gas-phase ion-pair formation e⁻ + As(vinyl)3 → As(vinyl)2⁺ + C2H3⁻ + e⁻ by ωB97M-V//ωB97X-D3(BJ) (remark: not checked against measurements) -> thermochemical threshold energy at 0 K 9.50 eV
elementary step CHCCCHO* + * → CCCHO* + CH* on Mo(110) by optB88-vdW//rev-vdW-DF2 (remark: the same calculation in rev-vdW-DF2 missed its lab check) -> activation barrier from the adsorbed reactant 0.71 eV
EtOH adsorbed on bare bixbyite In2O3(111), coverage 0.56 per nm², intact by RPBE-D3//r²SCAN+rVV10 -> adsorption energy (negative if bound) -0.91 eV
α-cristobalite SiO2(101) with 4.9 Q³ silanols/nm², C atom (in C8H19MoN2; bonded to 3 H and C; one of 6 alike) of the adsorbed product of the step O-Mo(NtBu)2(NMe2)* → O-MoH(NtBu)2* + MeN=CH2 (earlier: Mo(NtBu)2(NMe2)2 binds at O-H and loses NMe2 as HNMe2), adsorbed at an areal density of 0.61/nm² by r²SCAN+rVV10 (remark: the product may have lower forms) -> bond length C-H 1.09 Å, bond length C-C 1.53 Å, height above the adsorbate-free surface's top heavy atom 2.7 Å
single Sc atom on freestanding GaS monolayer with one S vacancy in the top S layer by HSE06+rVV10 on r²SCAN+rVV10 geometries (remark: the same calculation in r2SCAN+rVV10 missed its lab check) -> binding energy (at its deepest site, against the free atom, positive if bound) 4.60 eV, energy relative to the free atom (at the transition state for passing through) -1.94 eV, energy relative to an adatom on the pristine sheet (at its deepest site) -3.78 eV, energy relative to an adatom on the pristine sheet (at the transition state for passing through) -1.13 eV
SiBr2Cl2 surface species on an MoSi2(112) slab (tetragonal, Si-terminated) by detailed balance with unit sticking on r²SCAN+rVV10//rev-vdW-DF2 (remark: the same calculation in rev-vdW-DF2 missed its lab check on binding energies) -> log10 of the desorption rate constant in s⁻¹ (200 °C) 12.1, log10 of the desorption rate constant in s⁻¹ (300 °C) 12.9, log10 of the desorption rate constant in s⁻¹ (400 °C) 13.4
Al7BN8 (Cm), O(i), atomically ordered alloy, growth limit most favourable to defect formation, oxygen chemical potential of -4.03 eV measured from the element by r²SCAN with HSE06 band edges (remark: a lower state may be missing; the host itself is unstable; the chemical potentials are unsure; not checked against measurements) -> formation energy with Fermi level at valence band top (charge -2) 8.59 eV
H_O in low-density a-InGaZnO4 (4.75 g/cm³), over 24 sampled electron-trap-capable sites, E_C − E_F = 0 eV by HISS (remark: a learned potential made the glass; not checked against measurements) -> share of sites whose stable charge is +1 62 %, share of sites whose stable charge is -1 33 %, share of sites whose stable charge is 0 4 %
Si, Al(Si)-Co(i) associate, charge 0, spin 1, about C3v symmetry, nucleus: Co with 1 Al at 2.42 Å and 9 Si at 2.47 to 2.77 Å, part of the defect and with the most spin by DD-PBE0 on HSE06 geometries (remark: not checked against measurements) -> quadrupole coupling eQVzz/h of ⁵⁹Co 13.8 MHz
gas-phase reaction HfEtCl3 → HfHCl3 + C2H4 by transition-state theory on ωB97M(2)//PBE0-D3(BJ) (remark: not checked against measurements; the saddle lies below the separated products) -> log10 of the high-pressure rate constant in s⁻¹ (200 °C) -2.3, log10 of the high-pressure rate constant in s⁻¹ (300 °C) 0.3, log10 of the high-pressure rate constant in s⁻¹ (400 °C) 2.2
4H-SiC (P63mc), In on C's site, 4H polytype, hexagonal (h) C site, charge -1, no free-carrier scattering, averaged over directions by HSE06 (partly with r²SCAN force constants) + T-matrix and Boltzmann transport (remark: the same calculation in r2SCAN missed its lab check on dopants that give free carriers; the defect's scattering is probably a little low; from a small supercell, whose images affect the defect strongly) -> threshold defect concentration (lowering the lattice thermal conductivity at 300 K by 10%) 1.2e+18 cm⁻³, threshold defect concentration (lowering the lattice thermal conductivity at 300 K by 50%) 3e+19 cm⁻³
LaF3(0001) slab, reaction La* + F* + HCl(g) → LaCl* + HF(g) at a top La atom (originally bonded to 9 F), in-plane supercell area: 1.33 nm2 by ωB97M-V//r²SCAN+rVV10 (remark: not checked against measurements) -> reaction energy of the ligand's uptake -0.22 eV